Q: What does r2SCAN+rVV10 give for the ligand transfer F* + HCl → Cl* + HF, which hands Cl to a top In atom (originally bonded to 6 F) on (01-12) surface of InF3 (1.17 nm² cell)?
A: The Cl-In separation at the saddle point (bond formed in the reaction) is 2.81 Å, the H-F separation at the saddle point (bond formed in the reaction) is 1.67 Å, the H-Cl separation at the saddle point (bond broken in the reaction) is 1.31 Å, the F-In distance at the transition state, a bond that the reaction breaks, shorter of two is 2.07 Å, the F-In interatomic distance at the saddle point, longer of two bonds the reaction breaks is 2.41 Å and the lower bound on the imaginary frequency of the transition state is 74 1/cm.

Task: estimate the scalar-relativistic PBE0 result for an isolated pair of neutral Rb and Te atoms (lowest electronic state found, relative to the separate atoms) (remark: not checked against measurements).
Answer: V(r = 2.2 Å) 2.036 eV, V(r = 2.4 Å) -0.092 eV and V(r = 2.6 Å) -1.207 eV

Q: What does HSE06 ΔSCF on r2SCAN+rVV10 geometries give for a Cl atom (bonded to Si of the surface; one of 2 alike) of reacted ZrCl4 (split into Cl2Zr (on Si) and 2 × Cl (on Si)) on clean Si(100)-p(2×2) with buckled dimers (coverage 0.85 per nm²) (remark: its lab check passed, but had no case like this; other products may be lower)?
A: The Cl 2p3/2 XPS peak position on a binding-energy scale zeroed at the adsorbate-free surface's vacuum level and calibrated with one measured line is 203.84 eV.

Task: estimate the r2SCAN+rVV10 on r2SCAN geometries result for cleavage along the (311) plane of Al2MgO4 (Fd-3m) (spinel structure, a cut that shares one atomic plane's atoms between the two sides, with O outermost on both sides) (remark: not checked against measurements; may depend on the slab's thickness; this cut was chosen for its relaxed work, and a flat one may break fewer bonds).
Answer: ideal work of separation W_sep to create two unrelaxed surfaces 6.14 J m-2

Q: What does HSE06 on r2SCAN geometries give for an O atom (neighbours Ga at 1.89 Å (which has 4 O), Ga at 1.95 Å (4 O), Ga at 2.11 Å (4 O), In at 2.38 Å (6 O); 2.81 Å from the defect) at an O vacancy (charge +1; the missing O was bonded to 2 In and 1 Ga; nearest metals Ga at 1.9 Å, In at 2.7 Å, Ga at 3.0 Å, Ga at 3.2 Å and In at 3.2 Å) in amorphous In-Ga mixed oxide with a molar In-to-Ga ratio of 1:2 (remark: not checked against measurements; a learned potential made the glass; it may ionize in a larger cell; this form is never the stable one in HSE06)?
A: The ¹⁷O a_iso is -91.0 MHz, the principal ¹⁷O hyperfine coupling constant of smallest magnitude is -79.0 MHz, the principal value of A(¹⁷O) with the second-largest magnitude is -80.0 MHz and the largest-magnitude principal value of the ¹⁷O hyperfine tensor is -114 MHz.

Task: estimate the DFT-HSE06 result for a F–vacancy defect pair (F_O–V_O) in baddeleyite-type HfO2 (in its lowest form at each charge) (remark: the supercell may bias an open shell's anisotropy; not checked against measurements).
Answer: (0/-1) charge transition level above the VBM at -1.5% hydrostatic volume change 5.412 eV, (0/-1) charge transition level above the VBM at +1.5% hydrostatic volume change 5.362 eV, ε(0/-1) − E_VBM at -2% biaxial (001) strain 5.571 eV, ε(0/-1) − E_VBM at +2% biaxial (001) strain 5.252 eV, ε(0/-1) − E_VBM under [100] uniaxial stress at -1% strain 5.425 eV and ε(0/-1) − E_VBM under [100] uniaxial stress at +1% strain 5.331 eV

Q: What does rev-vdW-DF2 give for Si(CH3)(OC(CF3)(CHC(CF3)(O)))/Ir(111)?
A: The shortest interfacial Si–Ir bond, adsorbate Si to surface Ir is 2.36 Å, the shortest interfacial C–Ir bond, adsorbate C to surface Ir is 2.13 Å, the shortest interfacial O–Ir bond, adsorbate O to surface Ir is 2.00 Å, the r(C–Si) within the adsorbate is 1.86 Å, the r(Si–O) within the adsorbate is 1.68 Å and the max. O-C bond length (adsorbate) is 1.41 Å.

Q: What does DFT-r2SCAN give for cleavage fracture on a (100) plane decorated with Sb_Cu substitutional defects in Cu (Fm-3m) (3.92 Sb per nm² or 1 per 4 primitive cells of the plane, neutral cell, cut between atomic planes 1.79 Å apart) (remark: not checked against measurements)?
A: The change in the work of rigid separation from the pure host value, per antimony atom is -1.45 eV, the maximum traction under rigid separation is 17.9 GPa and the relative change in cohesive strength (peak traction) vs. the pure crystal is -24.0 %.

Task: estimate the dielectric-dependent range-separated hybrid r2SCAN result for Sb_Te in free-standing monolayer 2H-MoTe2.
Answer: q at E_F = E_VBM + E_g/2 -1 e, most positive stable charge state 1 e and most negative stable charge state -1 e

Q: What does PBEsol + Landauer transport give for the bcc Mo(110) / about 7 Å of melt-quenched MoO2 / hcp Ru(0001) junction (the lowest in energy of 3 small samples, listed from the bottom up, matched at 14:15 surface cells, strained by up to 1.4%, each crystal's close-packed rows turned from the last one's by 11°) (remark: the same calculation in r2SCAN missed its lab check on sharp joins of pure metals; a learned potential made the glass; the film has reacted with the leads; its magnetic state is unsure)?
A: The spin-up specific resistance is 10.2 fΩ m² and the spin-down channel area-specific resistance is 9.50 fΩ m².

Task: estimate the HSE06-D3(BJ)//r2SCAN+rVV10 result for MoCl5 adsorbed on wurtzite CoO(0001) with 5.7 bridging OH per nm² (a model of cobalt's native oxide) (1.40 nm² cell) (remark: not checked against measurements; includes a rearrangement of the surface).
Answer: adsorption energy for molecular (undissociated) adsorption, negative if favorable -4.67 eV

Q: What does r2SCAN+rVV10//rev-vdW-DF2 give for AlH3(N(CH3)3) adsorbed on Al-terminated γ-TiAl(110) (remark: the same calculation in rev-vdW-DF2 missed its lab check on binding energies; the slab's lower magnetic state isn't used)?
A: The harmonic Gibbs free energy of adsorption at 10 Pa and 200 °C is -0.81 eV, the harmonic Gibbs free energy of adsorption at 10 Pa and 300 °C is -0.53 eV and the harmonic Gibbs free energy of adsorption at 10 Pa and 400 °C is -0.26 eV.